DFT results

* potassium bromoplatinite (P4/mmm, tetragonal): Boltzmann equation in r²SCAN r2SCAN average phonon linewidth-to-frequency ratio at 300 K 8.9 %